Calculated properties

Compound	Space group	Functional	Remark	Energy of mixing ΔE<sub>mix</sub> (reference states: Pd<sub>3</sub>In and Pd<sub>3</sub>Al, both in space group I4/mmm) [meV per atom]
Pd9AlIn2	Immm	AM05	doubtful: it includes the strain energy of another functional's geometry	1.605